otherwise clean Si0.5Ge0.5(001)-2×1, strained to the lattice of Si (−2.0%), reaction H* + H* → H2(g) (recombinative desorption) at neighbouring atoms of two dimers in one row (Si-H and Si-H), 2.36 nm² cell | r2SCAN+rVV10 (remark: not checked against measurements; one random arrangement of the alloy) | overall reaction energy, products separated: 1.77 eV | ΔE<sub>rxn</sub> (adsorbed products, before desorption): 1.84 eV
wurtzite GaN containing 8.33 at.% lanthanum relative to total cations, (0001) film with ε<sub>xx</sub> = ε<sub>yy</sub> = -2% in the film plane, one Ga<sub>44</sub>La<sub>4</sub>N<sub>48</sub> SQS supercell, all dipoles reversed together via the layered hexagonal structure | r2SCAN+rVV10 (remark: not checked against measurements) | activation barrier for ferroelectric switching: 552.6 meV per formula unit | energy of the switched state referenced to the as-built state, dopants staying on the same sites: 0.8 meV per formula unit | half the switched polarization along c: 135.1 μC cm⁻²
the gas-phase dissociative electron attachment e⁻ + RuH2(CO)3 → RuH2(CO)2⁻ + CO | CCSD(T)//ωB97X-D3(BJ) (remark: not checked against measurements) | 0 K thermochemical threshold energy: 0.08 eV
amorphous InGaZnO_x (In/Ga/Zn molar ratio 1/1/4), Zn atom (bonded to 4 O at 1.88 to 2.07 Å), pristine, quenched model 2 | r2SCAN with semicore states (remark: such values missed their lab check; a learned potential made the glass) | ⁶⁷Zn quadrupole coupling constant (C_Q): 21.2 MHz
CH<sub>3</sub>CH<sub>2</sub>CH<sub>2</sub>CH(ads) on NbSi<sub>2</sub>(10-12) with Si termination | rev-vdW-DF2 (remark: this method missed its lab check) | formation energy with CH<sub>4</sub>(g) and H<sub>2</sub>(g) as reference states: 2.19 eV
2H-WSe2 (P63/mmc), N on Se's site next to a vacancy of Se, 2H polytype, at the measured lattice, charge -1 | DFT-r2SCAN (remark: the ground state's spin is unsure) | net Bader charge of one tungsten atom located 1.6 Å from the centre of the defect: 1.17 e | average partial charge from Bader analysis of 2 selenium atoms 2.7 Å away from the defect center: -0.59 e | net Bader charge of one tungsten atom located 2.7 Å from the centre of the defect: 0.92 e | net Bader charge of one tungsten atom located 2.8 Å from the centre of the defect: 1.31 e | net Bader charge of one selenium atom located 3.5 Å from the centre of the defect: -0.57 e | net Bader charge of one tungsten atom located 3.5 Å from the centre of the defect: 0.92 e
interstitial H in amorphous In2O3, 180-atom sample no. 7 | r2SCAN + transition-state theory (remark: a learned potential made the glass; the activation energy is too high, to judge by measurements) | activation energy for defect diffusion (charge +1, 100–400 °C): 1.51 eV | log10 of the diffusion pre-exponential factor D<sub>0</sub> in cm²/s, charge state +1, 100 to 400 °C: -1.0
Pca2₁ HfO<sub>2</sub> with 6.25% Ti on the cation sites, (111) film with ε<sub>xx</sub> = ε<sub>yy</sub> = +1% in the film plane, one Hf<sub>30</sub>Ti<sub>2</sub>O<sub>64</sub> SQS supercell, homogeneous reversal via space group Pbcm, O atoms traversing the cation planes | DFT-PBEsol (remark: not checked against measurements) | activation barrier for ferroelectric switching: 164.5 meV per formula unit | energy of the switched state referenced to the as-built state, dopants staying on the same sites: 1.7 meV per formula unit | half the switched polarization along c: 70.4 μC cm⁻²
amorphous InGaZnO<sub>4</sub>, Zn atom (bonded to 4 O at 1.84 to 2.06 Å), pristine, quenched model 1 | r2SCAN with semicore states (remark: such values missed their lab check; a learned potential made the glass) | ⁶⁷Zn quadrupole coupling constant (C_Q): -28.4 MHz
an α-In2Se3-type monolayer of Ga2S3, at -4% biaxial strain, uniform polarization reversal at fixed lattice, starting with the fourfold metal below and sixfold above, s is the path length over all atoms | r2SCAN+rVV10 (remark: not checked against measurements) | energy relative to the start at s = 2.17 Å: 111.3 meV per 5-atom cell
reaction Rh(acac)(cod)* → Rh(cod)* + acac* on Rh(111) precovered with 1.3 acac per nm², 1.57 nm² cell, acac: acetylacetonate, cod: 1,5-cyclooctadiene | harmonic transition-state theory on RPBE//rev-vdW-DF2 (remark: may be too fast, as any rise to the separated fragments isn't counted) | log10 of the reactive sticking coefficient at 300 °C, neglecting site blocking by the layer: -19.9
amorphous Al<sub>2</sub>O<sub>3</sub> surface with 7.2 fluorine atoms per square nanometer, band of the Al-F stretch of F bonded to Al (the lower in wavenumber of 2 such; 2 modes per cell), 1.1 nm² supercell | DFT-PBEsol (remark: such values missed their lab check in r2SCAN+rVV10; one small patch, and a learned potential made the glass) | mean harmonic wavenumber weighted by IR intensity: 832 1/cm
TiSi<sub>2</sub> (Fddd, No. 70), antimony incorporated on the silicon sublattice (SbSi), lattice parameters ordered a < b < c | DFT-r2SCAN (remark: not checked against measurements) | formation energy above that of the most favorable Sb site, at the Ti-rich extreme where the formation energy of a native defect falls to zero: 0.00 eV | formation energy above that of the most favorable Sb site, at the Si-rich extreme where the formation energy of a native defect falls to zero: 0.28 eV | relative formation energy of Sb (most stable site = 0) at chemical potentials midway between the two limits: 0.00 eV
a-C:H with 36 at.% H (modeled as C<sub>96</sub>H<sub>54</sub>), one NH3 molecule, at the minimum-energy site of one simulation cell, centre 2.57 Å from the closest atom of the guest-free glass, closest contact H···H = 2.25 Å | r2SCAN+rVV10 (remark: not checked against measurements; the glass is a bond-switching model; for the intact gas, which may also react with the glass) | solution energy (relative to the free gas, negative if bound): -0.52 eV | change in zero-point energy on dissolution: 0.05 eV
bare ruthenium(0001), (benzene)(1,3-cyclohexadiene)ruthenium adsorbed on a full inhibitor layer of (dimethylamino)trimethylsilane (bound by SiMe3(NMe2) → SiC5H14N* + ½ H2; 1.9 per nm²), 1.57 nm² surface unit cell | optB88-vdW//r2SCAN+rVV10 (remark: not checked against measurements) | energy change on adsorption of the intact molecule (negative if bound): -0.78 eV
Ru adatom on a freestanding 2H-MoSe<sub>2</sub> monolayer | r2SCAN+rVV10 (remark: the same atoms are lower as another defect; such values missed their lab check) | transition level ε(+1/0) measured from the VBM: 0.39 eV | transition level ε(+1/0) measured down from the CBM: 1.18 eV | (+1/0) charge transition level relative to the vacuum level: -5.19 eV | transition level ε(0/-1) measured from the VBM: 1.45 eV | transition level ε(0/-1) measured down from the CBM: 0.12 eV | (0/-1) charge transition level relative to the vacuum level: -4.13 eV